Simulation summary

According to PET-OMAD-S (machine-learned potential), CaGaAl<sub>2</sub>As (P3m1) (uniaxial strain ε = -1% along [0001]) has a strain energy per atom of 0.408 meV atom⁻¹ and a uniaxial stress (tension positive) of -0.605 GPa.
At the PET-OMat-S (machine-learned potential) level, KYS<sub>2</sub> (R-3m) (+1.5% (0001) biaxial strain) shows a strain energy per atom of 3.624 meV atom⁻¹ and an avg. in-plane stress (+ = tension) of 1.454 GPa.
At the MACE-MPA-0 (machine-learned potential) level, PdH (Fm-3m) (+1.6% biaxial strain in the (001) plane, other dimensions held) shows a strain energy per atom of 4.932 meV atom⁻¹ and an avg. in-plane stress (+ = tension) of 5.282 GPa.
At the PET-MAD-S 1.6 (machine-learned potential) level, NbMoN<sub>2</sub> (P-3m1) (+3% (0001) biaxial strain) shows a strain energy per atom of 32.33 meV atom⁻¹ and an avg. in-plane stress (+ = tension) of 15.83 GPa.
At the LDA level, ZrGeO<sub>4</sub> (zirconium orthogermanate) (R-3m) (shear strain of +3.6% between the [1-100] and [0001] directions) shows a strain energy per atom of 1.466 meV atom⁻¹ and a shear component of the stress tensor of 0.512 GPa.
At the MACE-MPA-0 (machine-learned potential) level, BaCaTiO4 (I4mm) (+1.6% biaxial strain in the (100) plane) shows a strain energy per atom of 3.944 meV atom⁻¹ and an avg. in-plane stress (+ = tension) of 2.640 GPa.
At the SevenNet-0 (machine-learned potential) level, LiBiTi2O6 (R3) (+2% biaxial strain in the (0001) plane) shows a strain energy per atom of 6.605 meV atom⁻¹ and an avg. in-plane stress (+ = tension) of 4.407 GPa.
At the PBEsol level, YAgSTe (Pmm2) ((001) biaxial strain, ε<sub>∥</sub> = +2%, ε<sub>⊥</sub> = 0) shows a strain energy per atom of 6.911 meV atom⁻¹ and an avg. in-plane stress (+ = tension) of 2.403 GPa.
At the PBEsol level, Li3TaO4 (Pmn21) (+1% uniaxial strain along [001], other dimensions held) shows a strain energy per atom of 0.174 meV atom⁻¹ and a uniaxial stress (tension positive) of 0.529 GPa.
According to PET-OMAD-S (machine-learned potential), Ti3Ir3GeSi2 (P-6) (-2% biaxial strain in the (0001) plane) has a strain energy per atom of 14.20 meV atom⁻¹ and an avg. in-plane stress (+ = tension) of -8.030 GPa.
According to PBEsol, SrSi<sub>6</sub>N<sub>8</sub> (Imm2) (uniaxial strain ε = -1.5% along [001]) has a strain energy per atom of 2.774 meV atom⁻¹ and a uniaxial stress (tension positive) of -4.888 GPa.
At the PBEsol level, LuScSi2O7 (C2) (-3% biaxial strain in the (001) plane) shows a strain energy per atom of 16.62 meV atom⁻¹ and an avg. in-plane stress (+ = tension) of -7.396 GPa.
At the PBEsol level, Al2PSb (R3m) (-1.6% biaxial strain in the (0001) plane) shows a strain energy per atom of 5.584 meV atom⁻¹ and an avg. in-plane stress (+ = tension) of -2.311 GPa.
According to PET-OMat-S+D3(BJ) (machine-learned potential), ordered Sc<sub>0.875</sub>In<sub>0.125</sub>N (P2/m) (-3% (001) biaxial strain) has a strain energy per atom of 30.83 meV atom⁻¹ and an avg. in-plane stress (+ = tension) of -15.15 GPa.
At the PBE level, LuAl<sub>3</sub>O<sub>6</sub> (R3) (+2.25% (11-20) biaxial strain) shows a strain energy per atom of 9.411 meV atom⁻¹ and an avg. in-plane stress (+ = tension) of 6.748 GPa.
At the MACE-MPA-0 (machine-learned potential) level, FeB-type titanium monoboride (shear strain of +3.38% between the [001] and [010] directions) shows a strain energy per atom of 5.902 meV atom⁻¹ and a shear component of the stress tensor of 5.374 GPa.